DFT-r2SCAN predicts that W2Y2Si2C (No. 12) (remark: metallic, and in good metals electrons carry most of the heat) has a K/G of 1.85, a P-wave velocity VP of 5.68 km s⁻¹, a speed of sound (transverse waves) of 3.18 km s⁻¹, an average sound velocity of 3.54 km s⁻¹, a Debye temp. of 406 K and an amorphous limit of the lattice thermal conductivity of 0.99 W m⁻¹ K⁻¹. DFT-r2SCAN predicts that cubic perovskite TiBaO3 has a K/G of 1.52, a P-wave velocity VP of 7.48 km s⁻¹, a speed of sound (transverse waves) of 4.42 km s⁻¹, an average sound velocity of 4.90 km s⁻¹, a Debye temp. of 625 K and an amorphous limit of the lattice thermal conductivity of 1.7 W m⁻¹ K⁻¹. Measurements on TiBaO3 (P4mm) find a longitudinal speed of sound of 5470 m/s (298 K, poled ceramic, along poling axis, constant D (piezoelectrically stiffened)) and a transverse speed of sound of 3.03 km/s (density 5.5 g/cm3). DFT-r2SCAN predicts that YNi4ZnGa2 (R-3m) (remark: metallic, and in good metals electrons carry most of the heat) has a K/G of 2.65, a P-wave velocity VP of 4.99 km s⁻¹, a speed of sound (transverse waves) of 2.50 km s⁻¹, an average sound velocity of 2.80 km s⁻¹, a Debye temp. of 345 K and an amorphous limit of the lattice thermal conductivity of 0.95 W m⁻¹ K⁻¹. DFT-r2SCAN gives the cobalt aluminum silicide Co2AlSi (No. 123) (remark: metallic, and in good metals electrons carry most of the heat) a K/G of 1.75, a P-wave velocity VP of 7.63 km s⁻¹, a speed of sound (transverse waves) of 4.34 km s⁻¹, an average sound velocity of 4.83 km s⁻¹, a Debye temp. of 650 K and an amorphous limit of the lattice thermal conductivity of 1.9 W m⁻¹ K⁻¹. DFT-r2SCAN predicts that the scandium iron antimonide Sc4FeSb (No. 15) (remark: metallic, and in good metals electrons carry most of the heat) has a K/G of 2.31, a P-wave velocity VP of 4.73 km s⁻¹, a speed of sound (transverse waves) of 2.48 km s⁻¹, an average sound velocity of 2.77 km s⁻¹, a Debye temp. of 295 K and an amorphous limit of the lattice thermal conductivity of 0.69 W m⁻¹ K⁻¹. DFT-r2SCAN gives the lanthanum cobalt nickel carbide La2CoNiC (No. 123) (remark: metallic, and in good metals electrons carry most of the heat) a K/G of 2.46, a P-wave velocity VP of 4.51 km s⁻¹, a speed of sound (transverse waves) of 2.31 km s⁻¹, an average sound velocity of 2.59 km s⁻¹, a Debye temp. of 284 K and an amorphous limit of the lattice thermal conductivity of 0.69 W m⁻¹ K⁻¹. DFT-r2SCAN gives intermetallic CaPd2Al5 (No. 71) (remark: metallic, and in good metals electrons carry most of the heat) a K/G of 2.04, a P-wave velocity VP of 5.78 km s⁻¹, a speed of sound (transverse waves) of 3.15 km s⁻¹, an average sound velocity of 3.51 km s⁻¹, a Debye temp. of 397 K and an amorphous limit of the lattice thermal conductivity of 0.97 W m⁻¹ K⁻¹. DFT-r2SCAN gives intermetallic ScTaCo2 (No. 123) (remark: metallic, and in good metals electrons carry most of the heat) a K/G of 1.83, a P-wave velocity VP of 5.21 km s⁻¹, a speed of sound (transverse waves) of 2.93 km s⁻¹, an average sound velocity of 3.25 km s⁻¹, a Debye temp. of 392 K and an amorphous limit of the lattice thermal conductivity of 1.0 W m⁻¹ K⁻¹. r²SCAN+rVV10 gives PbTe2 (Pa-3) a K/G of 5.45, a P-wave velocity VP of 2.54 km s⁻¹, a speed of sound (transverse waves) of 0.97 km s⁻¹, an average sound velocity of 1.10 km s⁻¹, a Debye temp. of 98 K and an amorphous limit of the lattice thermal conductivity of 0.22 W m⁻¹ K⁻¹. r²SCAN+rVV10 gives PtSeS (No. 166) a K/G of 1.85, a P-wave velocity VP of 3.07 km s⁻¹, a speed of sound (transverse waves) of 1.72 km s⁻¹, an average sound velocity of 1.92 km s⁻¹, a Debye temp. of 207 K and an amorphous limit of the lattice thermal conductivity of 0.48 W m⁻¹ K⁻¹. DFT-r2SCAN predicts that intermetallic Cr2Rh5Ir (No. 38) (remark: metallic, and in good metals electrons carry most of the heat) has a K/G of 2.06, a P-wave velocity VP of 5.68 km s⁻¹, a speed of sound (transverse waves) of 3.08 km s⁻¹, an average sound velocity of 3.44 km s⁻¹, a Debye temp. of 430 K and an amorphous limit of the lattice thermal conductivity of 1.2 W m⁻¹ K⁻¹. r²SCAN+rVV10 gives C15H12BrN3O (No. 4) a K/G of 2.40, a P-wave velocity VP of 3.15 km s⁻¹, a speed of sound (transverse waves) of 1.63 km s⁻¹, an average sound velocity of 1.82 km s⁻¹, a Debye temp. of 251 K and an amorphous limit of the lattice thermal conductivity of 0.76 W m⁻¹ K⁻¹. r²SCAN+rVV10 gives the barium yttrium gold telluride BaYAuTe3 (No. 63) a K/G of 2.25, a P-wave velocity VP of 3.10 km s⁻¹, a speed of sound (transverse waves) of 1.64 km s⁻¹, an average sound velocity of 1.83 km s⁻¹, a Debye temp. of 173 K and an amorphous limit of the lattice thermal conductivity of 0.36 W m⁻¹ K⁻¹. DFT-r2SCAN gives La2Pd4AlSn (P-3m1) (remark: metallic, and in good metals electrons carry most of the heat) a K/G of 2.96, a P-wave velocity VP of 3.97 km s⁻¹, a speed of sound (transverse waves) of 1.91 km s⁻¹, an average sound velocity of 2.15 km s⁻¹, a Debye temp. of 230 K and an amorphous limit of the lattice thermal conductivity of 0.56 W m⁻¹ K⁻¹. DFT-r2SCAN predicts that LaY3 (R-3m) (remark: metallic, and in good metals electrons carry most of the heat) has a K/G of 1.59, a P-wave velocity VP of 3.67 km s⁻¹, a speed of sound (transverse waves) of 2.15 km s⁻¹, an average sound velocity of 2.38 km s⁻¹, a Debye temp. of 217 K and an amorphous limit of the lattice thermal conductivity of 0.41 W m⁻¹ K⁻¹. DFT-r2SCAN gives intermetallic SmZn3 (No. 62) (remark: metallic, and in good metals electrons carry most of the heat) a K/G of 1.94, a P-wave velocity VP of 4.06 km s⁻¹, a speed of sound (transverse waves) of 2.25 km s⁻¹, an average sound velocity of 2.50 km s⁻¹, a Debye temp. of 281 K and an amorphous limit of the lattice thermal conductivity of 0.68 W m⁻¹ K⁻¹.